First-principles data

* MgFe₂PdO₆ (0001) surface [R3]: r²SCAN+U (remark: may be polar) surface energy 1.3 J/m²
* CoSc(BO3)2 [R-3], (2-1-16) surface, no spin: r²SCAN surface energy 1.4 J/m²
* t-AlF₃: DD-r²SCANH theoretical band gap 14.7 eV [expt.: AlF3 (R-3c): band gap 11.0 eV (approximate value)]
* In₂ZrS₅ [P3̄m1]: r²SCAN+rVV10 volume 23 Å³ per atom
* NaBeP [P4/nmm], bands: hse06, direction: fastest, kelvin: 300, field: 100, length: 50: ensemble Monte Carlo (on r²SCAN's valleys corrected by HSE06) (remark: with couplings borrowed from higher states) electron mobility along the field by Monte Carlo 200 cm²/(V s)
* rutile MgF₂ (110) surface [P4₂/mnm]: r²SCAN ionization potential 9.3 eV
* Bi₄Ta₆Nb₁₃O₁₃ [P4mm]: r²SCAN (remark: the magnetic order is undecided) largest atomic moment 0.43 μB, magnetisation 0.02 T, size of the spin polarisation at Fermi level 4 %, lead of parallel spins over the best other order 0.0 meV per magnetic atom
* Pb₂Ac₂O₇ [Fd3̄m]: r²SCAN volume 16 Å³ per atom
* BiSnSe₂ [R3̄m]: G0W0@r²SCAN lifetime of electrons at 2 eV by G0W0 4.9 fs, inelastic mean free path of electrons at 2 eV by G0W0 5.3 nm, inelastic mean free path of electrons at 5 eV by G0W0 1.7 nm, lifetime of holes at 2 eV by G0W0 14.0 fs, inelastic mean free path of holes at 2 eV by G0W0 9.5 nm
* Tl2GaAlTe4 [I-42m], (110) surface: r²SCAN surface energy 0.1 J/m²
* ordered SnTe₀.₂S₀.₈ (051) surface [Pnma]: r²SCAN (remark: perhaps lowered by a distortion) surface energy 0.2 J/m²
* AlCrV₂O₈ [C2/m]: r²SCAN+U, with HSE06's ε∞ highest vibration at Γ, with the longitudinal shift 1068 cm⁻¹, static birefringence 0.14